{"compound": "cleavage of the Si–N bond of the silicon nitride cluster model SiF3-NHSiH3 by HF in aqueous solution", "system": "1 further explicit water, etchant at 1 mol/L, associative path", "method": "PBE0-D3(BJ)/SMD//B3LYP-D4", "remark": "this method missed its lab check; no saddle was found, so a constrained structure stands in for it", "TS4 Gibbs energy ΔG referenced to the separate reactants at 25 °C (Si–N bond rupture) [kJ/mol]": 16.3}